Computed values

Task: estimate the r2SCAN+rVV10 result for Sn$_4$SiC$_3$ in No. 187 (remark: doubtful).
Answer: density of electronic states g(E) within roughly 0.2 eV on either side of the Fermi level 0.333 states/eV per atom

Task: estimate the vdW-DF result for MoCo$_3$Pt$_4$ in No. 139.
Answer: density of electronic states g(E) within roughly 0.2 eV on either side of the Fermi level 1.232 states/eV per atom, spin polarisation of the electronic states near the Fermi level -31.85 % and maximum spin magnetic moment on a single atom 1.880 μB

Task: estimate the PBEsol result for ScNbInC in No. 164.
Answer: density of electronic states g(E) within roughly 0.2 eV on either side of the Fermi level 0.434 states/eV per atom, Hill-averaged shear modulus G$_H$ 79.87 GPa, polycrystalline Young's modulus (Hill) 197.1 GPa, c$_{11}$ 240.4 GPa, c$_{12}$ 72.87 GPa and c$_{13}$ 65.97 GPa

Task: estimate the PBEsol result for SrLaRu$_2$Ge$_2$ in No. 99 (+4.5% shear strain between [100] and [001]).
Answer: density of electronic states g(E) within roughly 0.2 eV on either side of the Fermi level 0.751 states/eV per atom, energy relative to the unstrained structure 3.375 meV atom⁻¹ and tangential stress 1.068 GPa

Task: estimate the HLE17 result for MoPt$_2$Se$_4$STe in No. 8.
Answer: density of electronic states g(E) within roughly 0.2 eV on either side of the Fermi level 0.361 states/eV per atom

Q: What does LDA give for TiMo3 in Fm-3m (+3% biaxial strain in the (111) plane, other dimensions held)?
A: The density of electronic states g(E) within roughly 0.2 eV on either side of the Fermi level is 0.877 states/eV per atom and the Fermi velocity averaged over the Fermi surface is 5.213 10⁵ m/s.

Q: What does r2SCAN-L give for NbSnS$_2$Se$_2$ in No. 164?
A: The density of electronic states g(E) within roughly 0.2 eV on either side of the Fermi level is 0.378 states/eV per atom.

Task: estimate the r2SCAN result for CuZnO$_2$ in No. 156 (-1% uniaxial strain along [1-100]).
Answer: density of electronic states g(E) within roughly 0.2 eV on either side of the Fermi level 0.658 states/eV per atom, Fermi velocity averaged over the Fermi surface 2.230 10⁵ m/s, energy relative to the unstrained structure 0.317 meV atom⁻¹ and σ$_{uniaxial}$ (tensile > 0) -0.889 GPa

Task: estimate the MS-PBEl result for CN in No. 186.
Answer: density of electronic states g(E) within roughly 0.2 eV on either side of the Fermi level 0.405 states/eV per atom, Fermi velocity averaged over the Fermi surface 5.565 10⁵ m/s and relative energy vs. the Pnnm polymorph 1799 meV atom⁻¹

Q: What does r2SCAN+SOC give for Zr$_2$V$_3$Mo$_2$ in No. 166?
A: The density of electronic states g(E) within roughly 0.2 eV on either side of the Fermi level is 1.289 states/eV per atom.

Q: What does TASK give for HfTi$_2$C in No. 65?
A: The density of electronic states g(E) within roughly 0.2 eV on either side of the Fermi level is 0.633 states/eV per atom and the Fermi velocity averaged over the Fermi surface is 3.412 10⁵ m/s.

Task: estimate the PBEsol result for WCo$_5$ in No. 38.
Answer: density of electronic states g(E) within roughly 0.2 eV on either side of the Fermi level 1.083 states/eV per atom, spin polarisation of the electronic states near the Fermi level -21.22 % and maximum spin magnetic moment on a single atom 1.418 μB

Task: estimate the r2SCAN result for CeCoSi in No. 129.
Answer: density of electronic states g(E) within roughly 0.2 eV on either side of the Fermi level 1.011 states/eV per atom, spin polarisation of the electronic states near the Fermi level 80.27 % and maximum spin magnetic moment on a single atom 0.676 μB

Q: What does TPSS give for MgReS$_4$ in No. 65?
A: The density of electronic states g(E) within roughly 0.2 eV on either side of the Fermi level is 0.477 states/eV per atom, the spin polarisation of the electronic states near the Fermi level is 7.85 % and the maximum spin magnetic moment on a single atom is 0.743 μB.

Task: estimate the LDA result for MnAl (manganese aluminum) in No. 221 (+2.4% biaxial strain in the (001) plane).
Answer: density of electronic states g(E) within roughly 0.2 eV on either side of the Fermi level 0.943 states/eV per atom, Fermi velocity averaged over the Fermi surface 2.975 10⁵ m/s, spin polarisation of the electronic states near the Fermi level -78.95 %, maximum spin magnetic moment on a single atom 1.682 μB, energy relative to the unstrained structure 1.007 meV atom⁻¹ and mean in-plane stress σ$_∥$ (positive = tensile) 2.295 GPa
Measurements on unstrained MnAl (τ, P4/mmm) find an ordered moment of 1.94 μB (for Mn).

Task: estimate the vdW-DF-cx result for LaCuZn2Si in Imm2 (on the lattice of LaAuZn2Si).
Answer: density of electronic states g(E) within roughly 0.2 eV on either side of the Fermi level 0.392 states/eV per atom

Q: What does LDA give for Al$_2$Ir in No. 141 (on the lattice of Al2Cu)?
A: The density of electronic states g(E) within roughly 0.2 eV on either side of the Fermi level is 0.380 states/eV per atom.

Task: estimate the r2SCAN result for Ti$_2$Co in No. 139.
Answer: density of electronic states g(E) within roughly 0.2 eV on either side of the Fermi level 0.771 states/eV per atom, Fermi velocity averaged over the Fermi surface 3.362 10⁵ m/s, spin polarisation of the electronic states near the Fermi level 2.86 % and maximum spin magnetic moment on a single atom 1.240 μB

Task: estimate the LAK result for Ga$_4$N$_2$AsSb in No. 156.
Answer: density of electronic states g(E) within roughly 0.2 eV on either side of the Fermi level 0.167 states/eV per atom

Q: What does SOGGA give for In4C3 in R-3m?
A: The density of electronic states g(E) within roughly 0.2 eV on either side of the Fermi level is 0.047 states/eV per atom.

Q: What does PBEsol give for MnNiSn in No. 194?
A: The density of electronic states g(E) within roughly 0.2 eV on either side of the Fermi level is 0.695 states/eV per atom, the spin polarisation of the electronic states near the Fermi level is -35.22 %, the maximum spin magnetic moment on a single atom is 3.127 μB, the magneto-crystalline anisotropy energy per atom (positive values indicate an easy axis) is 0.040 meV atom⁻¹, the magnetocrystalline anisotropy energy density (positive for an easy axis) is 0.440 MJ/m³ and the atomic orbital magnetic moment (most magnetic element) is 0.012 μB.

Task: estimate the PBEsol result for Bi2O2Te in I4/mmm.
Answer: density of electronic states g(E) within roughly 0.2 eV on either side of the Fermi level 0.058 states/eV per atom

Task: estimate the LDA result for Ba$_2$AgTl$_4$Al$_3$ in No. 115.
Answer: density of electronic states g(E) within roughly 0.2 eV on either side of the Fermi level 0.384 states/eV per atom

Q: What does r2SCAN give for Y$_2$Co$_4$Si$_3$P in No. 99?
A: The density of electronic states g(E) within roughly 0.2 eV on either side of the Fermi level is 0.461 states/eV per atom, the spin polarisation of the electronic states near the Fermi level is 28.90 % and the maximum spin magnetic moment on a single atom is 0.659 μB.